Relaxed structures from a DFT study of O on As's site at the As core of the 90° Shockley partial in BAs (F-43m)

They can include metastable forms and reference structures, such as a clean host or a free molecule. Learned potentials proposed many of the starting structures, and made any amorphous part.

The defect in the dipole's cell (As287B288O, charge -1), relaxed in r2SCAN:
576
Lattice="16.5858 -16.6472 0.0114 18.557 16.6472 -0.0169 0 0 13.5337" pbc="T T T"
As 17.325 -14.205 0.017
B 19.238 -13.494 0.019
As 13.277 -11.45 0.015
As 19.153 -11.422 0.014
B 15.233 -10.742 0.016
B 21.07 -10.699 0.009
As 9.279 -8.685 0.019
As 15.202 -8.658 0.013
As 21.044 -8.645 0.008
B 17.162 -7.965 0.013
As 17.185 -5.888 0.014
As 22.995 -5.908 0.006
B 24.939 -5.252 0.02
B 7.257 -5.172 0.009
B 13.265 -5.176 0.009
B 19.15 -5.197 0.012
As 24.979 -3.205 0.038
As 7.19 -3.079 0.001
As 13.346 -3.088 0.011
As 19.236 -3.124 0.016
B 3.212 -2.43 0.018
B 15.361 -2.415 0.013
B 21.207 -2.436 0.011
As 21.418 -0.366 0.004
As 15.581 -0.34 0.027
B 0.98 0.354 0.022
B 17.568 0.351 0.013
As 17.796 2.423 0.015
As 23.722 2.369 0.016
As 29.969 2.364 0.007
As 6.491 2.49 0.003
As 12.065 2.555 0.023
B 19.786 3.117 0.017
B 31.919 3.118 0.003
B 14.002 3.179 0.009
As 25.838 5.125 0.028
As 14.076 5.23 0.004
As 19.89 5.192 0.013
B 27.83 5.835 0.009
B 16.02 5.904 0.005
B 21.873 5.873 0.017
As 16.052 7.965 -0.001
As 21.905 7.959 0.009
B 23.876 8.649 0.012
B 12.182 8.665 -0.01
B 17.993 8.66 0
As 17.974 10.731 -0.008
As 23.859 10.747 0.002
B 19.912 11.432 -0.004
As 19.834 13.508 -0.008
B 26.912 -2.568 0.092
As 2.984 -0.339 0.059
B 6.742 0.395 0.075
B 25.788 3.008 0.057
B 11.607 0.571 0.298
As 27.165 -0.586 0.498
B 9.953 0.565 0.991
As 9.328 2.543 1.524
B 10.281 -5.126 1.65
As 10.305 -3.007 1.59
As 29.47 -0.556 1.553
B 7.363 5.97 1.64
As 14.397 -14.217 1.7
B 16.327 -13.503 1.707
As 16.233 -11.431 1.705
As 22.04 -11.395 1.691
B 12.251 -10.787 1.707
B 18.171 -10.731 1.704
As 12.235 -8.675 1.7
As 18.138 -8.659 1.703
As 23.933 -8.647 1.676
B 8.29 -7.967 1.712
B 14.211 -7.97 1.707
B 20.08 -7.96 1.701
B 25.876 -8.002 1.69
As 25.876 -5.976 1.699
As 14.232 -5.875 1.707
As 20.098 -5.896 1.703
As 8.291 -5.841 1.697
B 27.806 -5.321 1.732
B 16.216 -5.193 1.707
B 22.047 -5.215 1.699
As 4.243 -3.105 1.713
As 16.3 -3.113 1.713
As 22.114 -3.149 1.706
B 29.704 -2.582 1.681
B 24.063 -2.487 1.72
B 6.199 -2.366 1.727
B 12.39 -2.353 1.684
B 18.29 -2.425 1.708
As 24.197 -0.4 1.718
As 18.479 -0.35 1.711
B 20.47 0.343 1.696
B 33.201 0.343 1.653
B 14.701 0.365 1.731
As 14.902 2.441 1.705
As 20.736 2.412 1.712
As 3.638 2.455 1.703
B 28.859 2.974 1.706
B 16.866 3.125 1.708
B 22.768 3.083 1.72
B 5.516 3.196 1.685
B 11.178 3.309 1.683
As 28.821 5.113 1.699
As 16.966 5.197 1.699
As 22.852 5.169 1.714
As 11.203 5.313 1.687
B 24.855 5.832 1.729
B 13.14 5.943 1.687
B 18.928 5.89 1.703
As 13.155 7.982 1.684
As 18.965 7.966 1.695
As 24.876 7.951 1.708
B 15.088 8.66 1.686
B 20.924 8.66 1.698
As 15.068 10.715 1.677
As 20.909 10.744 1.692
B 16.989 11.421 1.679
B 22.864 11.453 1.695
As 16.913 13.49 1.667
B 18.824 14.2 1.677
As 18.598 16.29 1.677
As 27.806 -3.299 1.767
As 12.733 -0.282 1.77
B 3.96 0.376 1.763
As 26.717 2.311 1.792
As 6.03 -0.266 1.865
B 26.143 0.291 1.979
As 9.848 -0.237 3.029
B 8.348 3.279 3.246
B 9.407 -2.298 3.291
As 32.284 -0.382 3.332
B 30.262 0.305 3.295
As 8.33 5.3 3.31
As 17.327 -14.205 3.397
B 19.238 -13.492 3.402
As 13.28 -11.451 3.396
As 19.15 -11.426 3.396
B 15.234 -10.744 3.396
B 21.07 -10.72 3.39
As 9.279 -8.686 3.401
As 15.203 -8.662 3.396
As 21.038 -8.664 3.389
B 11.25 -7.956 3.388
B 17.162 -7.969 3.395
B 22.97 -7.981 3.375
As 17.183 -5.893 3.396
As 22.974 -5.942 3.386
As 11.258 -5.835 3.37
B 24.915 -5.318 3.385
B 13.254 -5.16 3.4
B 19.144 -5.202 3.395
B 7.309 -5.112 3.399
As 24.927 -3.3 3.394
As 30.649 -3.213 3.384
As 13.313 -3.063 3.41
As 19.226 -3.13 3.398
As 7.297 -2.974 3.392
B 3.195 -2.434 3.394
B 15.344 -2.407 3.41
B 21.188 -2.445 3.397
As 21.347 -0.369 3.399
As 2.963 -0.341 3.406
As 15.557 -0.333 3.45
B 23.297 0.302 3.391
B 0.982 0.355 3.377
B 11.793 0.397 3.445
B 17.565 0.353 3.427
As 17.799 2.425 3.405
As 23.71 2.363 3.438
As 29.967 2.377 3.372
As 12.027 2.484 3.372
As 6.467 2.558 3.392
B 13.977 3.144 3.391
B 19.79 3.116 3.405
B 31.923 3.116 3.372
As 25.84 5.124 3.446
As 14.063 5.211 3.383
As 19.894 5.194 3.397
B 27.837 5.834 3.401
B 16.013 5.891 3.388
B 21.879 5.878 3.403
B 10.25 5.97 3.373
As 10.253 7.992 3.381
As 16.046 7.955 3.379
As 21.913 7.969 3.393
B 12.198 8.632 3.384
B 17.988 8.654 3.384
B 23.891 8.666 3.398
As 12.195 10.659 3.393
As 17.97 10.727 3.374
As 23.887 10.78 3.386
B 14.106 11.38 3.379
B 19.907 11.427 3.378
As 19.826 13.503 3.37
B 15.943 14.18 3.361
B 26.828 -2.604 3.47
B 25.809 3.009 3.496
B 6.922 0.562 3.692
As 26.502 -0.605 3.798
B 8.568 0.557 4.401
As 9.187 2.523 4.925
As 10.293 -3.006 5.042
As 24.235 -0.568 4.966
As 29.496 -0.418 5.018
B 33.226 0.344 5.036
B 7.369 5.955 5.028
As 14.392 -14.22 5.084
B 16.323 -13.508 5.09
As 16.231 -11.434 5.09
As 22.036 -11.389 5.089
B 12.279 -10.753 5.089
B 18.168 -10.736 5.089
As 12.252 -8.657 5.08
As 18.133 -8.665 5.088
As 23.936 -8.652 5.063
B 8.289 -7.973 5.096
B 14.221 -7.961 5.086
B 20.074 -7.971 5.083
B 25.874 -7.988 5.081
As 25.876 -5.96 5.086
As 14.24 -5.873 5.086
As 20.089 -5.911 5.086
As 8.29 -5.848 5.087
B 27.817 -5.325 5.088
B 16.222 -5.193 5.088
B 22.033 -5.242 5.079
B 10.276 -5.127 5.068
As 27.809 -3.302 5.1
As 22.085 -3.193 5.085
As 4.221 -3.122 5.081
As 16.309 -3.116 5.092
B 24.025 -2.584 5.077
B 29.668 -2.515 5.057
B 6.156 -2.369 5.08
B 18.296 -2.425 5.092
B 12.342 -2.347 5.124
As 18.503 -0.351 5.111
B 20.486 0.344 5.105
B 3.837 0.37 5.115
As 14.886 2.443 5.096
As 20.737 2.414 5.103
As 3.633 2.46 5.085
B 16.861 3.121 5.093
B 22.758 3.089 5.113
B 28.954 3.079 5.096
B 5.518 3.214 5.088
B 11.127 3.178 5.059
As 11.175 5.238 5.061
As 16.963 5.196 5.085
As 22.851 5.172 5.101
As 28.878 5.166 5.086
B 24.852 5.835 5.123
B 13.122 5.899 5.076
B 18.927 5.887 5.087
As 13.149 7.946 5.075
As 18.963 7.963 5.079
As 24.875 7.951 5.098
B 15.086 8.636 5.071
B 20.922 8.656 5.082
As 15.077 10.69 5.063
As 20.903 10.738 5.073
B 16.994 11.416 5.065
B 22.855 11.442 5.075
As 16.929 13.489 5.055
B 18.839 14.2 5.063
As 18.63 16.292 5.054
As 5.793 -0.286 5.17
As 12.502 -0.258 5.246
B 14.585 0.373 5.155
As 26.99 2.331 5.169
B 27.552 0.296 5.256
As 8.674 -0.266 6.405
As 30.653 -3.227 6.733
B 9.135 -2.329 6.665
As 32.352 -0.378 6.733
B 30.411 0.298 6.69
B 8.345 3.259 6.659
As 8.321 5.287 6.716
B 14.108 11.371 6.744
B 15.948 14.178 6.739
As 17.324 -14.205 6.787
B 19.237 -13.495 6.788
As 13.285 -11.446 6.783
As 19.152 -11.424 6.782
B 15.237 -10.739 6.784
B 21.069 -10.702 6.777
As 9.281 -8.688 6.787
As 15.204 -8.657 6.781
As 21.042 -8.648 6.775
B 11.255 -7.968 6.77
B 17.163 -7.965 6.781
B 22.978 -7.962 6.758
As 11.273 -5.858 6.753
As 17.184 -5.889 6.782
As 22.99 -5.915 6.77
B 24.936 -5.261 6.778
B 7.257 -5.172 6.777
B 13.267 -5.176 6.778
B 19.148 -5.201 6.78
As 24.972 -3.215 6.789
As 7.189 -3.079 6.769
As 13.347 -3.088 6.78
As 19.23 -3.126 6.783
B 26.932 -2.62 6.792
B 21.2 -2.45 6.778
B 3.212 -2.429 6.788
B 15.364 -2.414 6.784
As 21.46 -0.383 6.762
As 2.983 -0.338 6.83
As 15.587 -0.339 6.802
B 23.524 0.291 6.765
B 0.979 0.354 6.797
B 6.739 0.394 6.842
B 17.58 0.35 6.794
As 17.8 2.423 6.788
As 23.771 2.353 6.776
As 29.995 2.368 6.781
As 6.489 2.49 6.771
As 12.063 2.555 6.792
B 19.791 3.114 6.792
B 31.933 3.124 6.773
B 14.001 3.18 6.779
As 25.861 5.088 6.809
As 14.075 5.23 6.775
As 19.892 5.19 6.783
B 27.841 5.832 6.779
B 16.019 5.904 6.774
B 21.875 5.871 6.788
B 10.248 5.951 6.75
As 10.251 7.983 6.756
As 16.052 7.964 6.769
As 21.906 7.958 6.778
B 12.194 8.633 6.765
B 23.876 8.65 6.783
B 17.993 8.661 6.769
As 12.189 10.666 6.769
As 17.975 10.732 6.762
As 23.859 10.748 6.771
B 19.912 11.433 6.765
As 19.835 13.509 6.763
B 25.852 2.935 6.853
As 27.218 -0.629 7.04
B 11.606 0.571 7.066
B 9.951 0.565 7.759
As 29.469 -0.564 8.267
As 9.326 2.542 8.292
As 23.934 -8.64 8.445
B 10.282 -5.126 8.417
As 10.305 -3.007 8.357
B 29.713 -2.584 8.422
B 33.207 0.342 8.449
B 7.363 5.974 8.409
As 16.914 13.488 8.443
As 14.399 -14.218 8.475
B 16.328 -13.503 8.478
As 16.234 -11.43 8.475
As 22.041 -11.393 8.459
B 12.253 -10.789 8.475
B 18.171 -10.73 8.473
As 12.237 -8.676 8.468
As 18.139 -8.659 8.471
B 8.291 -7.969 8.478
B 14.213 -7.97 8.475
B 20.081 -7.959 8.469
B 25.874 -7.99 8.46
As 25.878 -5.958 8.467
As 14.234 -5.875 8.476
As 20.101 -5.897 8.471
As 8.291 -5.842 8.464
B 27.814 -5.329 8.482
B 16.22 -5.192 8.477
B 22.048 -5.215 8.464
As 27.821 -3.313 8.488
As 22.114 -3.155 8.467
As 4.242 -3.104 8.482
As 16.307 -3.112 8.483
B 24.049 -2.499 8.473
B 6.198 -2.365 8.495
B 12.39 -2.353 8.452
B 18.302 -2.425 8.481
As 24.301 -0.45 8.511
As 18.518 -0.354 8.485
As 12.732 -0.282 8.537
B 20.545 0.337 8.482
B 3.96 0.377 8.533
B 14.7 0.366 8.499
As 14.902 2.442 8.473
As 20.762 2.407 8.477
As 3.638 2.456 8.472
B 28.865 2.965 8.48
B 16.865 3.126 8.476
B 22.796 3.066 8.484
B 5.516 3.198 8.453
B 11.177 3.309 8.451
As 28.827 5.105 8.465
As 16.965 5.198 8.468
As 22.864 5.158 8.476
As 11.203 5.313 8.458
B 24.865 5.819 8.492
B 13.14 5.94 8.463
B 18.928 5.89 8.47
As 24.88 7.944 8.472
As 13.157 7.978 8.465
As 18.965 7.967 8.463
B 15.088 8.66 8.459
B 20.924 8.661 8.465
As 15.07 10.714 8.452
As 20.909 10.745 8.46
B 16.991 11.421 8.452
B 22.863 11.455 8.462
B 18.824 14.2 8.451
As 18.602 16.291 8.463
As 6.03 -0.266 8.633
As 26.788 2.163 8.603
B 26.328 -0.081 8.778
O 26.844 -0.896 9.826
As 9.847 -0.237 9.795
B 26.838 -2.332 10.046
B 8.348 3.282 10.014
B 22.981 -7.955 10.143
As 11.258 -5.837 10.137
B 9.406 -2.299 10.057
As 32.236 -0.386 10.11
B 30.166 0.295 10.062
As 29.952 2.371 10.144
As 12.026 2.484 10.139
B 31.915 3.108 10.145
As 8.33 5.305 10.078
B 10.249 5.977 10.141
As 10.25 8.003 10.15
As 16.046 7.957 10.15
As 17.969 10.727 10.144
B 14.096 11.391 10.148
B 19.906 11.427 10.147
As 19.825 13.502 10.141
B 15.927 14.183 10.131
As 17.329 -14.203 10.168
B 19.24 -13.488 10.171
As 13.275 -11.457 10.164
As 19.154 -11.42 10.164
B 15.232 -10.746 10.165
B 21.075 -10.71 10.158
As 9.279 -8.689 10.167
As 15.204 -8.663 10.164
As 21.048 -8.65 10.157
B 11.249 -7.958 10.154
B 17.164 -7.967 10.163
As 17.189 -5.89 10.165
As 22.997 -5.905 10.153
B 13.255 -5.161 10.167
B 19.154 -5.196 10.164
B 24.941 -5.245 10.152
B 7.309 -5.112 10.165
As 24.971 -3.197 10.15
As 30.627 -3.201 10.152
As 13.314 -3.064 10.177
As 19.247 -3.123 10.171
As 7.297 -2.974 10.158
B 3.194 -2.433 10.164
B 15.347 -2.407 10.176
B 21.221 -2.436 10.172
As 21.45 -0.37 10.195
As 2.964 -0.341 10.179
As 15.563 -0.333 10.212
B 23.464 0.291 10.22
B 0.985 0.356 10.154
B 11.791 0.397 10.211
B 17.577 0.352 10.187
As 17.804 2.424 10.167
As 23.743 2.357 10.202
As 6.468 2.56 10.159
B 25.817 2.976 10.237
B 13.976 3.144 10.16
B 19.797 3.113 10.165
As 25.851 5.104 10.2
As 14.063 5.211 10.154
As 19.896 5.192 10.16
B 27.836 5.829 10.162
B 16.012 5.892 10.156
B 21.882 5.874 10.162
As 21.915 7.967 10.155
B 12.19 8.652 10.16
B 17.988 8.655 10.152
B 23.892 8.667 10.158
As 12.179 10.689 10.166
As 23.887 10.781 10.15
B 6.924 0.564 10.459
B 8.569 0.558 11.167
As 9.188 2.524 11.692
As 12.246 -8.664 11.847
As 23.939 -8.64 11.829
B 25.873 -7.966 11.845
As 25.87 -5.929 11.849
B 22.059 -5.205 11.85
B 27.779 -5.224 11.836
B 10.275 -5.127 11.834
As 27.74 -3.151 11.821
As 4.222 -3.123 11.848
As 10.293 -3.007 11.808
B 29.635 -2.494 11.826
B 6.157 -2.369 11.847
As 29.301 -0.428 11.764
B 33.199 0.343 11.801
B 11.128 3.18 11.825
As 11.175 5.24 11.827
As 16.964 5.196 11.849
B 13.119 5.907 11.844
B 7.372 5.964 11.794
As 13.143 7.959 11.843
As 18.964 7.962 11.844
B 15.082 8.643 11.839
B 20.923 8.654 11.846
As 15.068 10.698 11.83
As 20.904 10.737 11.838
B 16.988 11.418 11.833
B 22.856 11.441 11.84
As 16.914 13.491 11.824
B 18.829 14.2 11.831
As 18.615 16.292 11.821
As 14.385 -14.221 11.852
B 16.321 -13.508 11.859
As 16.231 -11.433 11.857
As 22.039 -11.383 11.856
B 12.267 -10.765 11.856
B 18.17 -10.731 11.856
As 18.139 -8.658 11.855
B 8.288 -7.972 11.859
B 14.218 -7.965 11.853
B 20.083 -7.958 11.85
As 14.239 -5.876 11.852
As 20.107 -5.892 11.854
As 8.29 -5.848 11.853
B 16.222 -5.194 11.854
As 16.312 -3.116 11.858
As 22.142 -3.144 11.863
B 24.102 -2.48 11.864
B 18.303 -2.424 11.857
B 12.341 -2.348 11.889
As 24.468 -0.455 11.89
As 18.511 -0.35 11.866
As 5.796 -0.286 11.937
B 20.495 0.344 11.86
B 3.842 0.372 11.883
B 14.584 0.372 11.916
As 26.916 2.314 11.943
As 14.887 2.44 11.86
As 20.739 2.415 11.862
As 3.636 2.463 11.852
B 16.862 3.121 11.854
B 22.756 3.093 11.867
B 28.916 3.053 11.861
B 5.521 3.218 11.855
As 22.849 5.174 11.86
As 28.858 5.152 11.851
B 24.848 5.843 11.869
B 18.928 5.886 11.85
As 24.873 7.955 11.854
As 12.501 -0.259 12.01
B 27.308 0.308 12.235
As 8.676 -0.266 13.172
B 9.136 -2.329 13.431
B 30.316 0.29 13.433
B 8.346 3.261 13.425
B 11.253 -7.968 13.536
B 22.98 -7.956 13.526
As 11.271 -5.858 13.518
As 30.624 -3.214 13.501
As 32.295 -0.378 13.479
B 23.43 0.302 13.513
As 8.322 5.289 13.48
B 10.249 5.955 13.513
As 10.249 7.989 13.516
As 12.165 10.717 13.52
B 14.096 11.385 13.509
B 15.924 14.182 13.506
